[r2SCAN+U] PbCdCoO4 (Imma): magnetic moment per atom = 0.00 μ_B/atom
[r2SCAN+rVV10] CsRh5Te8 (C2/m): dNN(Rh–Te) = 2.62 Å, dNN(Cs–Te) = 3.76 Å
[r2SCAN+rVV10] PtGa2I4Cl4 (C2/m): band center ε_5p − E_VBM of occupied I states = -2.42 eV, electron occupation of the 3p subshell per chlorine atom = 5.4, band center ε_3p − E_VBM of occupied Cl states = -2.58 eV
[r2SCAN+rVV10] BiSbF8 (P21/m): band-gap shift per unit pressure = -23.5 meV/GPa, calculated volume deformation potential of the band gap aV = 0.86 eV, calculated derivative of the smallest direct gap with respect to ln V = 0.61 eV, bulk modulus = 36.4 GPa